Simulation summary

Crystal & System & Functional & Remark & Result \\
\hline
atomic O adsorbed on chlorinated monoclinic HfO2(-111), with 2.3 terminal Cl and 6.9 bridging Cl per nm² & coverage 0.76 per nm² & ωB97M-V//r2SCAN+rVV10 & not checked against measurements; a bond of the surface opens & adsorption energy (negative if bound) -4.39 eV; adsorption energy (against half a free O2 molecule) -1.71 eV \\
H2O on a fluorinated monoclinic ZrO2(001) slab with 7.5 F in bridging sites per nm² & coverage 0.93 per nm², intact & ωB97M-V//r2SCAN+rVV10 & not checked against measurements & adsorption energy (negative if bound) -1.25 eV \\
Ru(EtCp)2 adsorbed on Ru(10-11) & - & RPBE//rev-vdW-DF2 & the same calculation in rev-vdW-DF2 missed its lab check & adsorption energy (negative if bound) 0.57 eV; formation energy (against Ru(s), CH4(g) and H2(g)) 16.56 eV \\
MoO2 adsorbed on the Mo(111) surface & - & RPBE//rev-vdW-DF2 & the same calculation in rev-vdW-DF2 missed its lab check & adsorption energy (negative if bound) -5.93 eV; formation energy (against Mo(s), H2O(g) and H2(g)) -2.35 eV \\